Simulation summary

compound & system & functional & remark & result \\
\hline
adsorbate-free W(100) & one impact of a neutral 8 eV He atom, normal incidence, impact parameters 0.46 Å to top-layer W and 1.80 Å to W at depth 1.5 Å, slab at 0 K, depth measured from the topmost host atom, positive inward & r²SCAN molecular dynamics & one trajectory, not a mean & nearest-neighbor distance d_NN of the projectile at 0.7 fs 3.50 Å; nearest-neighbor distance d_NN of the projectile at 4 fs 2.86 Å; nearest-neighbor distance d_NN of the projectile at 7.3 fs 2.22 Å; nearest-neighbor distance d_NN of the projectile at 10.7 fs 1.59 Å; nearest-neighbor distance d_NN of the projectile at 13.7 fs 1.25 Å; nearest-neighbor distance d_NN of the projectile at 16.4 fs 1.47 Å \\
adsorbate-free Pt(111) & one impact of a neutral 6.8 eV Xe atom, target at 0 K, bombarded at 30° to the normal, line of incidence 1.91 and 0.58 Å from two Pt atoms in the top surface plane, depth zero at the highest host atom, negative on the vacuum side & r²SCAN molecular dynamics & one trajectory, not a mean & nearest-neighbor distance d_NN of the projectile at 1.3 fs 4.43 Å; nearest-neighbor distance d_NN of the projectile at 24 fs 3.79 Å; nearest-neighbor distance d_NN of the projectile at 44.4 fs 3.24 Å; nearest-neighbor distance d_NN of the projectile at 64.9 fs 2.74 Å; nearest-neighbor distance d_NN of the projectile at 86.6 fs 2.35 Å; nearest-neighbor distance d_NN of the projectile at 119.7 fs 2.17 Å \\
adsorbate-free buckled-dimer Si(100)-p(2×2) surface & one impact of a neutral 5 eV Cl atom, 0° off normal, aimed 0.1 Å from the uppermost Si, initial line of flight 0.10 Å from top Si and 1.82 Å from Si at depth 1.4 Å, T_sub = 0 K, depth w.r.t. the uppermost host atom (+ below, − above) & r²SCAN molecular dynamics & one trajectory, not a mean & nearest-neighbor distance d_NN of the projectile at 1.3 fs 3.79 Å; nearest-neighbor distance d_NN of the projectile at 12.4 fs 3.15 Å; nearest-neighbor distance d_NN of the projectile at 22.8 fs 2.50 Å; nearest-neighbor distance d_NN of the projectile at 32.3 fs 1.83 Å; nearest-neighbor distance d_NN of the projectile at 38.6 fs 1.60 Å; nearest-neighbor distance d_NN of the projectile at 67.6 fs 3.15 Å \\
bare monoclinic HfO2(-111) & one impact of a neutral 35 eV Ar atom, incident along the normal, aimed at a point 0.1 Å from the highest Hf atom, on a line that passes 1.69 Å from O at the top and 0.10 Å from Hf 0.9 Å below the top, slab at 0 K, depths below the host's highest atom, negative above it & r²SCAN molecular dynamics & one trajectory, not a mean & nearest-neighbor distance d_NN of the projectile at 1 fs 3.90 Å; nearest-neighbor distance d_NN of the projectile at 6 fs 3.33 Å; nearest-neighbor distance d_NN of the projectile at 11 fs 2.79 Å; nearest-neighbor distance d_NN of the projectile at 16 fs 2.32 Å; nearest-neighbor distance d_NN of the projectile at 21.2 fs 1.83 Å; nearest-neighbor distance d_NN of the projectile at 26.2 fs 1.48 Å \\
initially bare Cu(111), after adding 9.1 Cl per nm² & one impact of a neutral 25 eV Ar atom, incident along the normal, aimed at a point 0.1 Å from the middle of the widest gap between the top atoms, on a line that passes 0.09 Å from Cu 0.5 Å below the top and 1.39 Å from Cu 2.5 Å below the top, slab at 0 K, depths below the host's highest atom, negative above it & r²SCAN molecular dynamics & one trajectory, not a mean & nearest-neighbor distance d_NN of the projectile at 46.6 fs 2.83 Å; nearest-neighbor distance d_NN of the projectile at 62.5 fs 3.08 Å; nearest-neighbor distance d_NN of the projectile at 79.1 fs 3.20 Å; nearest-neighbor distance d_NN of the projectile at 95.2 fs 3.47 Å; nearest-neighbor distance d_NN of the projectile at 111.1 fs 3.82 Å \\
rearranged form of amorphous SiO2 with F & one impact of a neutral 25 eV Ar atom, incident along the normal, on a line that passes 0.81 Å from F at the top and 1.47 Å from Si 1.3 Å below the top, slab at 0 K, depths below the host's highest atom, negative above it & r²SCAN molecular dynamics & one trajectory, not a mean; a learned potential made the glass & nearest-neighbor distance d_NN of the projectile at 1.2 fs 3.22 Å; nearest-neighbor distance d_NN of the projectile at 7.1 fs 2.59 Å; nearest-neighbor distance d_NN of the projectile at 13.1 fs 2.00 Å; nearest-neighbor distance d_NN of the projectile at 19.6 fs 1.62 Å; nearest-neighbor distance d_NN of the projectile at 21.1 fs 1.62 Å; nearest-neighbor distance d_NN of the projectile at 27.9 fs 1.93 Å \\
(0001) facet of a graphite crystal & one impact of a neutral 48 eV Ar atom, 0° off-normal, 0 K slab, initial line of flight 0.70 and 0.72 Å from two C atoms of the top layer, depth z positive into the slab from the outermost host atom & r²SCAN molecular dynamics & one trajectory, not a mean & nearest-neighbor distance d_NN of the projectile at 0.9 fs 3.39 Å; nearest-neighbor distance d_NN of the projectile at 5.1 fs 2.76 Å; nearest-neighbor distance d_NN of the projectile at 9.4 fs 2.15 Å; nearest-neighbor distance d_NN of the projectile at 14.1 fs 1.64 Å; nearest-neighbor distance d_NN of the projectile at 17.3 fs 1.46 Å; nearest-neighbor distance d_NN of the projectile at 21.5 fs 1.50 Å \\
adsorbate-free Ru(0001) & one impact of a neutral 15 eV Ar atom, 0° off normal, aimed 0.1 Å from the uppermost Ru, initial line of flight 0.10 Å from top Ru and 1.48 Å from Ru at depth 2.0 Å, T_sub = 0 K, depth w.r.t. the uppermost host atom (+ below, − above) & r²SCAN molecular dynamics & one trajectory, not a mean & nearest-neighbor distance d_NN of the projectile at 1.3 fs 4.14 Å; nearest-neighbor distance d_NN of the projectile at 8.9 fs 3.49 Å; nearest-neighbor distance d_NN of the projectile at 16.6 fs 2.84 Å; nearest-neighbor distance d_NN of the projectile at 24.3 fs 2.19 Å; nearest-neighbor distance d_NN of the projectile at 34.9 fs 1.61 Å; nearest-neighbor distance d_NN of the projectile at 54.8 fs 2.90 Å \\